{"formula": "Mg2Pd5CdBi2", "sg": "R3m", "xc": "DFT (r2SCAN)", "ρ_calc [g cm⁻³]": 10.23, "cohesive energy (E_coh) [eV atom⁻¹]": 3.40, "electronic density of states at the Fermi level N(EF) [per eV per atom]": 0.323}